## Hf3RhCu2Al3 (space group P31m), neutral Al-on-Cu antisite, 54-atom cell, from the pure elements
r2SCAN-L results
remark: doubtful: it includes the strain energy of another functional's geometry
formation energy: -0.44 eV

## AuInCr4S8 (space group #216), neutral Cr self-interstitial (Cr(i)), 28-atom supercell, referenced to the pure elements
LAK results
remark: doubtful: it includes the strain energy of another functional's geometry
formation energy: 2.55 eV

## YGaSe2 (space group R-3m), neutral Se-on-Ga antisite, 28-atom cell, from the pure elements
DFT-HSE06 results
remark: doubtful: it includes the strain energy of another functional's geometry
formation energy: 2.76 eV

## Sb2SSeTe (space group P1), neutral Se vacancy (site 1 of 3), 30-atom cell, from the pure elements
rVV10 results
remark: doubtful: it relaxed to a cell whose proportions differ from the given one's by over 8%
formation energy: 1.21 eV

## TiWAl6 (space group #12), neutral N in an interstitial position (N(i)), 24-atom supercell, referenced to the pure elements
PET-OMat-S (machine-learned potential) results
formation energy: -0.11 eV

## CdHg2Te3 (space group P3m1), neutral Cd vacancy (site 1 of 2), 36-atom cell, from the pure elements
DFT-PBEsol results
remark: doubtful
formation energy: 2.09 eV

## Hf5Ga2C3 (space group #2), neutral Hf-site vacancy (V(Hf)) (site 3 of 3), 30-atom supercell, referenced to the pure elements
PET-OMAD-S (machine-learned potential) results
formation energy: 5.23 eV

## MgGa2SnO6 (space group #164), neutral antisite Mg on the Ga sublattice (Mg(Ga)), 40-atom supercell, referenced to the pure elements
DFT (LDA) results
remark: doubtful: it includes the strain energy of another functional's geometry
formation energy: 0.09 eV

## NbN (space group P-62m), neutral N interstitial, 36-atom cell, N-rich
r2SCAN+SOC results
formation energy: 0.96 eV

## Cd3Zn3Se5Te (space group Cm), neutral Se vacancy (site 5 of 5), 36-atom cell, from the pure elements
DFT (LDA) results
remark: doubtful: it includes the strain energy of another functional's geometry
formation energy: 2.84 eV

## MgAu2Bi (space group #123), neutral antisite Au on the Mg sublattice (Au(Mg)), 32-atom supercell, referenced to the pure elements
DFT-HSE06 results
remark: doubtful: it includes the strain energy of another functional's geometry
formation energy: 1.35 eV

## L21 NbCo2Al, neutral H in an interstitial position (H(i)), 32-atom supercell, referenced to the pure elements
DFT (LDA) results
remark: doubtful: it includes the strain energy of another functional's geometry
formation energy: 0.00 eV